1. [Cu(C4H2O4)(H2O)3]- (solvent: water), tetrahedral, singlet, ligand bound by 1 carboxyl O; ligand, in any protonation state: maleate: B3LYP-D4/C-PCM with 12 explicit outer waters average Cu–O(carboxyl) bond length 2.028 Å, mean Cu–O(water) bond distance 2.193 Å, total number of HBs donated to the outer solvating waters 3, number of H-bonds accepted from outer-shell waters 11